Calculated properties

Q: What does harmonic transition-state theory on r²SCAN+rVV10//rev-vdW-DF2 give for the elementary step BH$_{2}$* + * → BH* + H* on Rh(100) (remark: the same calculation in rev-vdW-DF2 missed its lab check on barriers)?
A: The log10 k$_{fwd}$ (s⁻¹) at 200 °C is 11.4, the log10 k$_{fwd}$ (s⁻¹) at 300 °C is 11.8, the log10 k$_{fwd}$ (s⁻¹) at 400 °C is 12.1 and the common logarithm of the rate constant of the back reaction in s⁻¹ per site, at 300 °C and unit coverages is 9.8.